First-principles data

1. Cs2UBr6 (Fm-3m), (111) surface, 12.7 Å film: MGGAC E_vac − E_CBM 4.31 eV